Calculated properties

Q: What does r2SCAN ΔSCF on HSE06 geometries give for an O atom (bonded to 3 Al at 1.76 to 1.83 Å; 2.9 Å from the defect's centre; 3.3 Å into the amorphous Al2O3 from the interface) at an O vacancy with added H (charge +3; 1.6 Å into the amorphous Al2O3 from the interface) in a stack of β-phase Ga2O3(-201) with an amorphous Al2O3 overlayer (remark: atoms' shifts narrowly missed their lab check; one small model of the interface; the glass has partly ordered; includes a wider rearrangement of the stack; atoms move off their sites; the passivant doesn't stay bonded at the defect)?
A: The O 1s binding energy shift with respect to the same atom without the defect is 1.21 eV.